Simulation summary

* ordered PtS$_{1.75}$Te$_{0.25}$ (R3m, rhombohedral): PET-MAD-S 1.6 (machine-learned potential) elastic constant C$_{44}$ 24.17 GPa, polycrystalline Poisson's ratio ν (Hill average) 0.303, longitudinal sound speed in the polycrystalline material 3.338 km/s, transverse sound velocity v$_{t}$ of the polycrystalline aggregate 1.775 km/s, Debye temperature from elastic constants 212.0 K
* BaCaBiPO$_{6}$ (R3, rhombohedral): MACE-MPA-0+D3(BJ) (machine-learned potential) elastic constant C$_{44}$ 25.57 GPa, polycrystalline Poisson's ratio ν (Hill average) 0.341, longitudinal sound speed in the polycrystalline material 5.200 km/s, transverse sound velocity v$_{t}$ of the polycrystalline aggregate 2.552 km/s, Debye temperature from elastic constants 361.6 K